At the HSE06 level, Ga on Zn's site next to a vacancy of Zn in wurtzite ZnO (P63mc) (in its lowest form at each charge) (remark: not checked against measurements) shows a lowest principal value of the force dipole tensor at defect charge q = +1, Fermi level at the top of the valence band (positive when it dilates the crystal) of 3.8 eV, an intermediate principal value of the elastic dipole tensor (positive = expansive) for charge state +1, Fermi level at the VBM of 4.9 eV and a maximum principal elastic dipole, charge +1, EF − E_VBM = 0 (positive for expansion) of 4.9 eV. At the r2SCAN level, the Mg-H pair (Mg_B–Hᵢ) in c-boron nitride (in its lowest form at each charge) (remark: not checked against measurements) shows a lowest principal value of the force dipole tensor at defect charge q = +1, Fermi level at the top of the valence band (positive when it dilates the crystal) of 28.0 eV, an intermediate principal value of the elastic dipole tensor (positive = expansive) for charge state +1, Fermi level at the VBM of 28.9 eV and a maximum principal elastic dipole, charge +1, EF − E_VBM = 0 (positive for expansion) of 33.9 eV. According to DD-r2SCAN, substitutional Rh on the Mg site in rock-salt magnesium oxide (in its lowest form at each charge) (remark: the supercell may bias an open shell's anisotropy; not checked against measurements) has a P_min (q = 0), lowest principal value of the elastic dipole tensor Pij (P > 0 for expansion) of 1.8 eV, a median of the three elastic dipole tensor eigenvalues for the defect with charge 0 (positive when the crystal tends to expand) of 1.8 eV and an elastic dipole tensor, max. principal value (q = 0, > 0 for expansion) of 9.9 eV. According to HSE06, interstitial As in sinoite (disilicon dinitride oxide) (in the lowest form on its migration path) (remark: a rival form or path lies close; not checked against measurements) has a lowest principal value of the force dipole tensor at defect charge q = +1, Fermi level at the top of the valence band (positive when it dilates the crystal) of -0.3 eV, an intermediate principal value of the elastic dipole tensor (positive = expansive) for charge state +1, Fermi level at the VBM of 4.9 eV and a maximum principal elastic dipole, charge +1, EF − E_VBM = 0 (positive for expansion) of 11.3 eV. According to DD-r2SCAN, the Ca-Nb pair (Ca_Hf–Nb_Hf) in monoclinic hafnium oxide (P2₁/c, monoclinic) (in its lowest form at each charge) (remark: the pair may not be bound; the supercell may bias an open shell's anisotropy; not checked against measurements) has a lowest principal value of the force dipole tensor at defect charge q = -3, Fermi level at the top of the valence band (positive when it dilates the crystal) of 11.1 eV, an intermediate principal value of the elastic dipole tensor (positive = expansive) for charge state -3, Fermi level at the VBM of 13.4 eV and a maximum principal elastic dipole, charge -3, EF − E_VBM = 0 (positive for expansion) of 26.2 eV. At the r2SCAN level, interstitial Cu in C-type scandium oxide (in the lowest form on its migration path) (remark: a rival form or path lies close; the supercell may bias an open shell's anisotropy; not checked against measurements) shows a lowest principal value of the force dipole tensor at defect charge q = +2, Fermi level at the top of the valence band (positive when it dilates the crystal) of 5.6 eV, an intermediate principal value of the elastic dipole tensor (positive = expansive) for charge state +2, Fermi level at the VBM of 10.3 eV and a maximum principal elastic dipole, charge +2, EF − E_VBM = 0 (positive for expansion) of 13.5 eV. According to HSEsol, the Sn-Cu pair (Sn_Si–Cuᵢ) in α-quartz silica (P3₂21, trigonal) (in its lowest form at each charge) (remark: the supercell may bias an open shell's anisotropy; not checked against measurements) has a lowest principal value of the force dipole tensor at defect charge q = +2, Fermi level at the top of the valence band (positive when it dilates the crystal) of -3.4 eV, an intermediate principal value of the elastic dipole tensor (positive = expansive) for charge state +2, Fermi level at the VBM of -0.3 eV and a maximum principal elastic dipole, charge +2, EF − E_VBM = 0 (positive for expansion) of 8.5 eV. At the HSE06 level, substitutional Cl on the C site adjacent to substitutional vanadium on the Si site in 4H-silicon carbide (in its lowest form at each charge) (remark: not checked against measurements) shows a lowest principal value of the force dipole tensor at defect charge q = +2, Fermi level at the top of the valence band (positive when it dilates the crystal) of 4.6 eV, an intermediate principal value of the elastic dipole tensor (positive = expansive) for charge state +2, Fermi level at the VBM of 27.3 eV and a maximum principal elastic dipole, charge +2, EF − E_VBM = 0 (positive for expansion) of 27.3 eV. According to HSE06, interstitial Au in α-quartz germanium dioxide (in the lowest form on its migration path) (remark: a rival form or path lies close; not checked against measurements) has a lowest principal value of the force dipole tensor at defect charge q = +1, Fermi level at the top of the valence band (positive when it dilates the crystal) of 3.1 eV, an intermediate principal value of the elastic dipole tensor (positive = expansive) for charge state +1, Fermi level at the VBM of 3.6 eV and a maximum principal elastic dipole, charge +1, EF − E_VBM = 0 (positive for expansion) of 6.5 eV. At the HSEsol level, the Li-Li pair (Li_Ga–Liᵢ) in wurtzite gallium nitride (P6₃mc, hexagonal) (in its lowest form at each charge) (remark: not checked against measurements) shows a lowest principal value of the force dipole tensor at defect charge q = +1, Fermi level at the top of the valence band (positive when it dilates the crystal) of 5.2 eV, an intermediate principal value of the elastic dipole tensor (positive = expansive) for charge state +1, Fermi level at the VBM of 10.5 eV and a maximum principal elastic dipole, charge +1, EF − E_VBM = 0 (positive for expansion) of 11.3 eV. According to HSE06, Mg on Al's site next to Zr on Al's site in wurtzite AlN (P63mc) (in its lowest form at each charge) (remark: not checked against measurements) has a lowest principal value of the force dipole tensor at defect charge q = +1, Fermi level at the top of the valence band (positive when it dilates the crystal) of 16.0 eV, an intermediate principal value of the elastic dipole tensor (positive = expansive) for charge state +1, Fermi level at the VBM of 18.9 eV and a maximum principal elastic dipole, charge +1, EF − E_VBM = 0 (positive for expansion) of 19.0 eV. According to DD-r2SCAN, Au on Sn's site in rutile SnO2 (P42/mnm) (in its lowest form at each charge) (remark: not checked against measurements) has a lowest principal value of the force dipole tensor at defect charge q = +1, Fermi level at the top of the valence band (positive when it dilates the crystal) of -8.1 eV, an intermediate principal value of the elastic dipole tensor (positive = expansive) for charge state +1, Fermi level at the VBM of -3.5 eV and a maximum principal elastic dipole, charge +1, EF − E_VBM = 0 (positive for expansion) of -2.7 eV. According to r2SCAN, N on Se's site next to interstitial H in zinc-blende ZnSe (F-43m) (in its lowest form at each charge) (remark: not checked against measurements) has a P_min (q = 0), lowest principal value of the elastic dipole tensor Pij (P > 0 for expansion) of -6.6 eV, a median of the three elastic dipole tensor eigenvalues for the defect with charge 0 (positive when the crystal tends to expand) of -6.6 eV and an elastic dipole tensor, max. principal value (q = 0, > 0 for expansion) of -0.9 eV. According to HSE06, the Ta-vacancy pair (Ta_Hf–Va_Hf) in ordered Hf₀.₅Zr₀.₅O₂ (Pc, monoclinic) (an ordered alloy, in its lowest form at each charge) (remark: not checked against measurements) has a lowest principal value of the force dipole tensor at defect charge q = -1, Fermi level at the top of the valence band (positive when it dilates the crystal) of -7.1 eV, an intermediate principal value of the elastic dipole tensor (positive = expansive) for charge state -1, Fermi level at the VBM of 0.7 eV and a maximum principal elastic dipole, charge -1, EF − E_VBM = 0 (positive for expansion) of 7.2 eV. At the DD-r2SCAN level, the Si-H pair (Si_As–Hᵢ) in cubic boron arsenide (F4̄3m, cubic) (in its lowest form at each charge) (remark: the pair may not be bound; not checked against measurements) shows a lowest principal value of the force dipole tensor at defect charge q = -2, Fermi level at the top of the valence band (positive when it dilates the crystal) of 1.9 eV, an intermediate principal value of the elastic dipole tensor (positive = expansive) for charge state -2, Fermi level at the VBM of 2.2 eV and a maximum principal elastic dipole, charge -2, EF − E_VBM = 0 (positive for expansion) of 9.3 eV. According to r2SCAN, the Hf-vacancy pair (Hf_Ga–Va_Ga) in zinc-blende gallium arsenide (in the lowest form on its migration path) (remark: a rival form or path lies close; this method missed its lab check) has a lowest principal value of the force dipole tensor at defect charge q = -2, Fermi level at the top of the valence band (positive when it dilates the crystal) of -2.9 eV, an intermediate principal value of the elastic dipole tensor (positive = expansive) for charge state -2, Fermi level at the VBM of -0.9 eV and a maximum principal elastic dipole, charge -2, EF − E_VBM = 0 (positive for expansion) of -0.5 eV. At the DD-r2SCAN level, the C-Sn pair (C_As–Sn_In) in CuAu-type In₀.₅Ga₀.₅As (an ordered alloy, in its lowest form at each charge) (remark: not checked against measurements) shows a P_min (q = 0), lowest principal value of the elastic dipole tensor Pij (P > 0 for expansion) of -12.7 eV, a median of the three elastic dipole tensor eigenvalues for the defect with charge 0 (positive when the crystal tends to expand) of -12.6 eV and an elastic dipole tensor, max. principal value (q = 0, > 0 for expansion) of -10.6 eV. At the r2SCAN level, the Si-vacancy pair (Si_Hf–Va_O) in hafnon (hafnium silicate) (in its lowest form at each charge) (remark: the supercell may bias an open shell's anisotropy; not checked against measurements) shows a lowest principal value of the force dipole tensor at defect charge q = -1, Fermi level at the top of the valence band (positive when it dilates the crystal) of -5.1 eV, an intermediate principal value of the elastic dipole tensor (positive = expansive) for charge state -1, Fermi level at the VBM of 1.1 eV and a maximum principal elastic dipole, charge -1, EF − E_VBM = 0 (positive for expansion) of 1.4 eV. At the DD-r2SCAN level, interstitial C in cubic yttrium oxide (in the lowest form on its migration path) (remark: a rival form or path lies close; not checked against measurements) shows a lowest principal value of the force dipole tensor at defect charge q = -2, Fermi level at the top of the valence band (positive when it dilates the crystal) of 5.6 eV, an intermediate principal value of the elastic dipole tensor (positive = expansive) for charge state -2, Fermi level at the VBM of 8.3 eV and a maximum principal elastic dipole, charge -2, EF − E_VBM = 0 (positive for expansion) of 21.6 eV. According to HSEsol, Sc on Zr's site next to Ta on Zr's site in monoclinic ZrO2 (P21/c) (in its lowest form at each charge) (remark: the supercell may bias an open shell's anisotropy; not checked against measurements) has a lowest principal value of the force dipole tensor at defect charge q = -1, Fermi level at the top of the valence band (positive when it dilates the crystal) of -7.0 eV, an intermediate principal value of the elastic dipole tensor (positive = expansive) for charge state -1, Fermi level at the VBM of -4.0 eV and a maximum principal elastic dipole, charge -1, EF − E_VBM = 0 (positive for expansion) of 1.4 eV. At the HSE06 level, the Ag-Al pair (Ag_Zn–Al_Zn) in zinc-blende ZnS (F4̄3m, cubic) (in its lowest form at each charge) (remark: not checked against measurements) shows a P_min (q = 0), lowest principal value of the elastic dipole tensor Pij (P > 0 for expansion) of 3.2 eV, a median of the three elastic dipole tensor eigenvalues for the defect with charge 0 (positive when the crystal tends to expand) of 3.4 eV and an elastic dipole tensor, max. principal value (q = 0, > 0 for expansion) of 3.6 eV. At the HSE06 level, the N-N pair (N_O–N_O) in zircon (ZrSiO₄) (in its lowest form at each charge) (remark: the pair may not be bound; not checked against measurements) shows a lowest principal value of the force dipole tensor at defect charge q = -2, Fermi level at the top of the valence band (positive when it dilates the crystal) of 9.0 eV, an intermediate principal value of the elastic dipole tensor (positive = expansive) for charge state -2, Fermi level at the VBM of 9.8 eV and a maximum principal elastic dipole, charge -2, EF − E_VBM = 0 (positive for expansion) of 15.6 eV. According to HSE06, substitutional Fe on the Si site in β-silicon nitride (P6₃/m, hexagonal) (in its lowest form at each charge) (remark: the supercell may bias an open shell's anisotropy; not checked against measurements) has a lowest principal value of the force dipole tensor at defect charge q = -2, Fermi level at the top of the valence band (positive when it dilates the crystal) of 12.3 eV, an intermediate principal value of the elastic dipole tensor (positive = expansive) for charge state -2, Fermi level at the VBM of 17.8 eV and a maximum principal elastic dipole, charge -2, EF − E_VBM = 0 (positive for expansion) of 20.9 eV. According to r2SCAN, the Zr-vacancy pair (Zr_La–Va_O) in hexagonal lanthanum oxide (in its lowest form at each charge) (remark: the supercell may bias an open shell's anisotropy; not checked against measurements) has a lowest principal value of the force dipole tensor at defect charge q = +2, Fermi level at the top of the valence band (positive when it dilates the crystal) of -13.4 eV, an intermediate principal value of the elastic dipole tensor (positive = expansive) for charge state +2, Fermi level at the VBM of -13.3 eV and a maximum principal elastic dipole, charge +2, EF − E_VBM = 0 (positive for expansion) of -0.9 eV.